Computed values

- amorphous InGaZnO4 (cooled at 270 K/ps), In atom (neighbours O at 2.06, 2.12, 2.15 and 2.16 Å; nearest metal Zn at 2.82 Å; 2.1 Å from the defect) at an O vacancy with one H 3.0 Å away (charge 0; as H on metal; the missing O was bonded to 1 In, 1 Ga and 1 Zn; the metals nearest to the vacant site are Zn at 1.7 Å, In at 2.1 Å, Ga at 2.5 Å, Zn at 3.2 Å and Zn at 3.5 Å): r2SCAN (remark: not checked against measurements; a learned potential made the glass; this method's Ga and In couplings were 30 to 70% too small in two measured radicals; the isotropic part lacks core polarization; this form is never the stable one in HSE06) isotropic hyperfine parameter a for In-115 999 MHz, principal hyperfine parameter Aii of ¹¹⁵In (smallest in magnitude) 934 MHz, intermediate-magnitude principal value of the ¹¹⁵In hyperfine tensor 950 MHz, principal hyperfine parameter Aii of ¹¹⁵In (largest in magnitude) 1114 MHz
- a-InGaZnO (In:Ga:Zn = 2:1:1), In atom (neighbours O at 2.10, 2.19, 2.20, 2.21 and 2.28 Å; H at 2.01 Å; nearest metal Zn at 3.17 Å; 2.01 Å from the defect) at an O vacancy holding one H (charge 0; as H on metal; the missing O was bonded to 3 In and 1 Zn; nearest metals In at 2.0 Å, In at 2.1 Å, In at 2.4 Å, Zn at 2.5 Å and Zn at 3.5 Å): r2SCAN (remark: not checked against measurements; a learned potential made the glass; it may ionize in a larger cell; this method's Ga and In couplings were 30 to 70% too small in two measured radicals; the isotropic part lacks core polarization; this form is never the stable one in HSE06) isotropic hyperfine parameter a for In-115 647 MHz, principal hyperfine parameter Aii of ¹¹⁵In (smallest in magnitude) 622 MHz, intermediate-magnitude principal value of the ¹¹⁵In hyperfine tensor 625 MHz, principal hyperfine parameter Aii of ¹¹⁵In (largest in magnitude) 695 MHz